When neutral H in an interstitial position (H(i)) in SrRh4Ga6 (space group P-6m2, No. 187) (33-atom cell) is calculated with PBEsol, the DOS within ~0.4 eV of EF is 0.404 states/eV per atom. When Y substituting for Sc in ScIn3S6 (space group P21/m) (1 in 4) is calculated with r2SCAN, the substitutional energy is -1.01 eV. When FeGaAl (space group I4mm, No. 107) is calculated with PBEsol, the second-order elastic constant C44 is 153.2 GPa, the Poisson's ratio (Voigt–Reuss–Hill average) is 0.238, the vL (polycrystal) is 6.594 km s⁻¹, the polycrystalline shear wave velocity is 3.868 km s⁻¹ and the θD from the mean sound velocity is 550.2 K. We ran HSE06 on a (11-20)-oriented surface of BaAuO2 (space group P63/mmc, No. 194) (10.5 Å film) (remark: doubtful: it includes the strain energy of another functional's geometry) and found that its specific surface energy is 0.29 J m⁻². We ran r2SCAN on Ir2AlGaO8 (space group Imm2, No. 44) and found that its mean nearest-neighbour (NN) distance of aluminum for a coordination number of 6 is 1.902 Å. When substitutional Cl on the Se site (ClSe) (site 2 of 2) in NaCrSe2 (space group R3m, No. 160) (1 in 14) is calculated with PBEsol, the total spin magnetic moment of the cell is 22 Bohr magnetons and the maximum spin magnetic moment on a single atom is 3.099 Bohr magnetons. When substitutional Y on the Hf site (YHf) in HfTiTe4 (space group P2/m, No. 10) (1 in 4) is calculated with TASK, the DOS within ~0.4 eV of EF is 0.201 states/eV per atom. When a neutral missing Na atom (VNa) (4-fold site) in Na2HOBr (space group P21/m, No. 11) (30-atom cell) is calculated with r2SCAN (remark: doubtful: the moment doesn't fit the electron count, so bands are partly filled on this k-mesh), the total spin magnetic moment of the cell is 0.669 Bohr magnetons and the maximum spin magnetic moment on a single atom is 0.120 Bohr magnetons. When Mg2Pd5Ag2Au3 (space group C2/m) is calculated with SevenNet-l3i5 (machine-learned potential), the incompressibility is 118 GPa. We ran v2-sregTM on WAg (space group Cmme) and found that its DOS within ~0.2 eV of EF is 0.487 states/eV per atom and its average electron speed at the Fermi level is 5.589 10⁵ m/s. We ran r2SCAN on a neutral missing Al atom (VAl) (next to 2 As and 2 P) in Al2PAs (space group C2, No. 5) (36-atom cell, from the pure elements) (remark: doubtful: the cell, or its vacuum, may be too small for this result) and found that its E_f is 4.42 eV. When Ir4Ni2Pd3 (space group Immm, No. 71) is calculated with HSE06, the mean atomic volume is 13.5 Å3/atom. When substitutional Ge on the In site (GeIn) (8-fold site) in IrIn3 (space group P42/mnm, No. 136) (1 in 24) is calculated with r2SCAN, the DOS within ~0.4 eV of EF is 0.315 states/eV per atom. We ran PBEsol+SOC on ErTl (space group Pm-3m, No. 221) and found that its DOS within ~0.2 eV of EF is 3.739 states/eV per atom, its maximum spin magnetic moment on a single atom is 2.230 Bohr magnetons and its maximum absolute m_orb over all atomic sites is 3.254 Bohr magnetons. When substitutional Pb on the Ti site (PbTi) in B27-TiB (6.25% Pb) is calculated with HISS, the DOS within ~0.4 eV of EF is 0.287 states/eV per atom. We ran r2SCAN on NiAg8In5 (space group Amm2, No. 38) and found that its formation energy from the elements is 0.00 eV/atom. We ran MS0 on a (100)-oriented surface of CaPtAl (space group P4/nmm, No. 129) (10.5 Å film) and found that its DOS within ~0.2 eV of EF is 0.553 states/eV per atom. We ran LDA on a neutral Ga interstitial (Ga(i)) in In2GaAlTe4 (space group I-42m, No. 121) (32-atom cell, from the pure elements) (remark: doubtful: it includes the strain energy of another functional's geometry) and found that its E_f is 0.43 eV. When neutral Se on the Ag site (SeAg) (site 2 of 3) in Ag5SnSe6 (space group C2/m, No. 12) (36-atom cell) is calculated with PBEsol, the DOS within ~0.4 eV of EF is 0.402 states/eV per atom. We ran PBEsol on Nb8B4Sn2SeS (space group Imm2, No. 44) (remark: doubtful: the average over energy may be far from the value at the Fermi level itself, and can even change the other way) and found that its DOS within ~0.4 eV of EF is 0.404 states/eV per atom. We ran PBEsol on substitutional Si on the In site (SiIn) in Y4InSnC2 (space group P-6m2, No. 187) (1 in 4) and found that its DOS within ~0.4 eV of EF is 0.523 states/eV per atom. We ran r2SCAN on substitutional Bi on the Cd site (BiCd) (site 1 of 3) in Cd3Hg5Se8 (space group Pm, No. 6) (1 in 6) (remark: doubtful) and found that its unit-cell edge length c is 14.54 Å. We ran r2SCAN on Ti3Fe5RuSi3 (space group Imm2) and found that its mean atomic volume is 11.6 Å3/atom. When substitutional Pt on the Mg site (PtMg) in pyrite-type MgO2 (6.25% Pt) is calculated with TASK (remark: doubtful: the cell's symmetry or starting geometry may have kept it from a lower structure), the total spin magnetic moment of the cell is 1.994 Bohr magnetons and the maximum spin magnetic moment on a single atom is 1.368 Bohr magnetons.